First-principles data

* a-In₂O₃, O atom (bonded to 4 In at 2.14 to 2.28 Å) (the lower in coupling of 2 such), undefected host, quenched structure no. 3: DFT (r2SCAN) (remark: such values missed their lab check; a learned potential made the glass) C_Q(¹⁷O) -3.05 MHz, EFG tensor asymmetry 0.55
* rearranged form of bare C54-TiSi2(001), after adsorbing 0.6 H per nm², removal of one surface atom as Ti(g), 1.57 nm^2 surface supercell: rev-vdW-DF2//r2SCAN+rVV10 (remark: not checked against measurements; an upper bound) lowest-energy removal cost among the sites examined, any ligands taken off the surface 7.24 eV